First-principles data

| Crystal | Symmetry | Case | Theory | Result |
|---|---|---|---|---|
| TiMoGe2 | P-6m2 | - | r²SCAN | E<sub>f</sub> -0.22 eV/atom |
| Co<sub>2</sub>AgPd | P-6m2 | (1,1) superlattice | PET-OMat-S (machine-learned potential) | mean atomic volume 14.0 Å³ per atom |